DFT results

Within r2SCAN meta-GGA, Pd1 Si1 Zr4 [P4/mcc, No. 124] is found to have an atomic volume of 19.8 Å³ per atom.